Computed values

Compound & Space group & Case & Functional & Remark & Result \\
\hline
clean In$_2$O$_3$(111), bixbyite (D5_3) structure & - & ligand transfer O* + BBr3 → O-BBr2* + Br*, which hands Br to a top In atom (originally bonded to 5 O), 1.78 nm² cell & r²SCAN+rVV10 & not checked against measurements; includes a rearrangement of the surface; the ligand ends on another atom & E(product) − E(separated reactants) -1.89 eV \\
HfZrO4 & Pc & Si on Hf's site next to a vacancy of O, polar orthorhombic phase, Hf and Zr in alternate (001) planes, charge -1, spin 1/2, on the O site with 2 Hf and 1 Zr at a mean 2.11 Å, about C1 symmetry, nucleus: Hf with 6 O at 2.01 to 2.28 Å, 3.29 Å from the atom with the most spin & DFT-HSE06 & the isotropic part lacks core polarization & ¹⁷⁷Hf A-tensor eigenvalue of smallest magnitude 21.3 MHz; ¹⁷⁷Hf principal hyperfine coupling constant (middle by magnitude) 22.6 MHz; hafnium-177 hyperfine interaction tensor eigenvalue farthest from zero 31.0 MHz \\